Computed values

CaZn(AsO4)F in C2/c by r2SCAN -> E_above_hull 11 meV atom⁻¹, cohesive energy E_c 4.63 eV per atom, calculated density 4.44 g/cm³
Fr3LaSb2O6 in P-3m1 by r2SCAN shifted to the HSE06 gap -> n_⊥c (λ = 589 nm) 1.99, refractive index n in the crystallographic c direction at λ = 589 nm 1.91
Ag2GaAl6 in Immm by r2SCAN (remark: metallic, and in good metals electrons carry most of the heat) -> K/μ 4.92, compressional wave velocity 4.72 km s⁻¹, transverse sound velocity 1.89 km s⁻¹, average speed of sound 2.14 km s⁻¹, Debye temperature 249 K, κ_min 0.73 W/m-K
CsKAgP in P21/m by r2SCAN+rVV10 -> theoretical direct gap E_g^dir 1.33 eV
Sr2PtZrO6 in Fm-3m by r2SCAN -> highest O NQR frequency 1.83 MHz
Ga11O15N in P1 by r2SCAN -> second-order elastic constant C45 -0.9 GPa, second-order elastic constant C46 8.8 GPa, second-order elastic constant C56 0.2 GPa
YNiSb in F-43m by r2SCAN shifted to the HSE06 gap -> refractive index in the long-wavelength limit 3.97, high-frequency relative permittivity 15.8, n(589 nm) 4.49, direct-transition absorption onset at α = 1 × 10⁴ cm⁻¹ 1.50 eV, theoretical blueshift of the absorption onset from the bandgap 1.06 eV, direct-transition absorption onset at α = 10 × 10⁴ cm⁻¹ 1.54 eV
Sc6AuZn3 in P21/m by r2SCAN -> N(E_F) 0.62 per eV per atom
Nb4NiB in P4/mcc by r2SCAN -> second-order elastic constant C11 344 GPa, second-order elastic constant C12 152 GPa, second-order elastic constant C13 142 GPa, second-order elastic constant C33 356 GPa, second-order elastic constant C44 122 GPa, second-order elastic constant C66 98.1 GPa
Tl2TbDyS4 in P2/m by r2SCAN+rVV10 -> conduction-band effective mass 1.10 mₑ
RbBiMnSe3 in P21/m by r2SCAN+rVV10 -> electron effective mass for density of states calculations 0.84 mₑ, 300 K effective density of conduction-band states N_C 1.9e+19 cm^-3, CB1–CB2 separation within the CBM spin channel 0.09 eV, hole effective mass m_h* 2.6 mₑ, hole DOS effective mass 2.9 mₑ, 300 K effective density of valence-band states N_V 1.3e+20 cm^-3
Hf4MnN2 in Cmcm by r2SCAN -> worst-axis ρ_0λ 64.9 ×10⁻¹⁶ Ω m²
Sc5AgAl4 in P4/mmm by r2SCAN -> real part ε_1 of the complex permittivity for 633 nm light -1.6, imaginary part of the relative permittivity at 633 nm 26
Rb2TcIBr5 in I4mm by r2SCAN+rVV10 -> NN Tc–Br separation 2.52 angstrom, NN Tc–I separation 2.72 angstrom, NN Rb–I separation 3.73 angstrom
SrCr3(P2O7)2 in P21/c by r2SCAN+U -> theoretical energy band gap 1.9 eV
CaCo(AsO4)(OH) in P212121 by r2SCAN+U -> second-order elastic constant C11 165 GPa, second-order elastic constant C12 60.0 GPa, second-order elastic constant C13 66.4 GPa, second-order elastic constant C22 148 GPa, second-order elastic constant C23 62.2 GPa, second-order elastic constant C33 208 GPa